At the r2SCAN level, Na3AgY4CdF18 (space group P3, no. 143) shows a mean atomic volume of 12.2 Å³/atom.
According to PBEsol, PdPt3Bi4 (space group P-3m1, no. 164) has a calculated bandgap energy of 0.00 eV.
According to r²SCAN+rVV10, SrCaHf2O6 (space group Pmn2_1, no. 31) has a decomposition energy (negative if stable) of 9 meV atom⁻¹.
According to HSE06, K2MgSnO4 (space group P2/c, no. 13) has a net spin moment of 0.00 Bohr magnetons per atom.